Calculated properties

Formula  Symmetry  Case  Functional  Remark  Result  experiment
V2TiC2  R-3m, no. 166  -  PET-OMAD-S (machine-learned potential)  -  lowest optical phonon at the zone centre (negative if imaginary) 162.5 cm⁻¹  -
AlInPSb  P2221, no. 17  -  DFT (LDA)  -  volume 26 Å³ per atom  -
Al3CuNiCo  P3m1, no. 156  +1.6% (11-20) biaxial strain  DFT-HSE06  -  theoretical band gap 0.0 eV  -
Sn2CdPbSb4  I-4, no. 82  -  DFT-PBEsol  -  volume 37 Å³ per atom  -
Y2Rh3Zn  R-3m  -  AM05+SOC  -  density of states within about 0.2 eV of the Fermi level 0.598 states/eV per atom  -
GeSi9  I-4, no. 82  -  B1WC  -  theoretical band gap 1.2 eV  -
Ga4In2NP4As  P1, no. 1  +0.5% (100) biaxial strain  DFT-r2SCAN  -  volume 21 Å³ per atom  -
Nb3HfP2  I4mm, no. 107  -  DFT-PBEsol  -  density of states within about 0.2 eV of the Fermi level 0.576 states/eV per atom; elastic constant C11 215.6 GPa; elastic constant C12 220.7 GPa; elastic constant C13 127.6 GPa; elastic constant C33 389.2 GPa; elastic constant C44 83.95 GPa  -
L12 GaPt3  -  -  mBEEF  -  density of states within about 0.2 eV of the Fermi level 0.533 states/eV per atom; mean Fermi velocity 3.782 10⁵ m/s  -
NiRh3Ca2  R-3m, no. 166  -  DFT-PBEsol  -  bulk modulus 133 GPa  -
PdAu2SrGe  Imm2, no. 44  -  PET-MAD-S 1.6 (machine-learned potential)  doubtful: it relaxed to a cell whose proportions differ from the given one's by over 8%; without LO-TO splitting  highest zone-center phonon 216 cm⁻¹  -
W4Nb3  R-3m  -  DFT-HSE06  without LO-TO splitting  highest zone-center phonon 251 cm⁻¹  -
beta-SrCN2  R-3m, no. 166  applied [11-20]–[0001] shear of +5.4%  DFT-HSE06  -  theoretical band gap 4.4 eV  -
ZnMgO2  R3m, no. 160  -2% (0001) biaxial strain  DFT-PBEsol  -  electron effective mass 0.25 electron masses  -
CoZn  Pm-3m  -  MACE-MPA-0 (machine-learned potential)  -  volume 12 Å³ per atom  -
V3Al  Pm-3n  -  DFT-PBEsol  -  density of states within about 0.2 eV of the Fermi level 1.841 states/eV per atom; spin polarisation near the Fermi level 1.23 %; largest spin moment on one atom 0.138 μB  -
TaMg4PN6  Cm, no. 8  -  PET-OMAD-S (machine-learned potential)  -  bulk modulus 137 GPa  -
WSi2  Fmmm, no. 69  -  DFT-r2SCAN  -  density of states within about 0.4 eV of the Fermi level 0.100 states/eV per atom  -
CaLi2Na2P2  R-3m, no. 166  -2.4% axial strain in the [1-100] direction  DFT-r2SCAN  -  energy relative to the unstrained cell 3.190 meV/atom; uniaxial stress, positive in tension -2.233 GPa  -
Cs2NaInCl6  Fm-3m  -  MACE-MPA-0 (machine-learned potential)  -  formation energy -1.8 eV per atom  -
SrAlGaS2Se2  Ama2  -  CAM-B3LYP  doubtful: it includes the strain energy of another functional's geometry  energy of mixing from SrGa2S2Se2 and SrAl2S2Se2 in the Cccm structure 1.479 meV/atom  -
Cu2Zn3  R-3m  -  PET-MAD-S 1.6 (machine-learned potential)  -  formation energy -0.1 eV per atom  Cu2Zn3 (phase not stated): formation enthalpy = -16 kcal/mol (298 K)
AlInO2  I4mm  -  SevenNet-l3i5 (machine-learned potential)  -  highest zone-centre vibration of the computed cell 605.4 cm⁻¹; energy of mixing from InO and AlO in the I4/mmm structure -74.03 meV/atom  -
AlGaLiSc  Pmmm, no. 47  -  DFT-r2SCAN  without LO-TO splitting  highest zone-center phonon 408 cm⁻¹  -
MoMgTeO6  P312, no. 149  using the MgMnTeO6 cell parameters  PBEsol+DMFT  -  theoretical band gap 0.7 eV  -
Y2CSe  R-3m, no. 166  -  DFT-r2SCAN  -  volume 20 Å³ per atom  -
Ga4Sc3Si2  P-62m, no. 189  -  DFT-r2SCAN  -  resistivity from phonons at 300 K (in the basal plane) 35.43 μΩ cm; resistivity from phonons at 300 K (along c) 57.89 μΩ cm; electron-phonon coupling constant λ 0.378; electrons' mean free path at 300 K 5.437 nm  -
Ga2CuAgO4  P-6m2, no. 187  -  PBEsol+U  -  bulk modulus 158 GPa  -
Pb2NaKBr6  R3, no. 146  -  DFT-PBEsol  -  elastic Debye temperature 111.7 K  -
Li5NBr2  Immm  -  B1WC  -  volume 17 Å³ per atom  -
SnGe  P-3m1  +1.6% biaxial strain in the (0001) plane  GFN1-xTB (tight binding)  -  volume 29 Å³ per atom  -
Pt3S4Te2  C2/m, no. 12  -  rVV10  -  volume 22 Å³ per atom  -